Computed values

- amorphous-phase Mo$_{3}$Al, from a melt-quench simulation: LDA on PBEsol geometries (remark: a learned potential made the glass) N(E$_{F}$) 0.71 states/(eV atom), energy above the Pm-3n crystal 0.411 eV/atom
- Pt (Fm$\bar{3}$m, cubic), free-standing (100) slab, 2.94 nm thick,, 15-atomic-layer-thick film: DFT-PBEsol density of states at the Fermi level 2.09 states/(eV atom)
- NiAl (Pm$\bar{3}$m, cubic), free-standing (100) slab, 0.72 nm thick,, 5 atomic layers, Al-terminated on both sides, ordered Cl adlayer of 6.1 atoms/nm² on the top surface: PBEsol on rescaled r²SCAN geometries DOS at E$_{F}$ per conductor atom 0.400 states/(eV atom)
- MoSi2 (I4/mmm), randomly placed P atoms on Si sites, 12.2 per 100 lattice sites, or 18% of the Si sites: LDA on PBEsol geometries density of states at the Fermi level 0.25 states/(eV atom)